First-principles data

Within PBE0-D3(BJ)//ωB97X-D3(BJ), gas-phase Ga(NCO)2 fragmentation yielding Ga(NCO) and NCO (remark: not checked against measurements) is found to have a bond cleavage energy at 0 K of 2.11 eV. Within CCSD(T)//ωB97X-D3(BJ), the reaction ScI2(g) → ScI(g) + I(g) (remark: not checked against measurements; a ground state's spin is unsure) is found to have a bond cleavage energy at 0 K of 3.64 eV.